Calculated properties

| formula | case | theory | remark | mixing energy relative to isostructural C and Si sheets [meV/atom] |
|---|---|---|---|---|
| C5 Si3 | nanosheet | CHGNet 0.3.0 (machine-learned potential) | doubtful: the cell and its end members may not have kept one structure | 474.8 |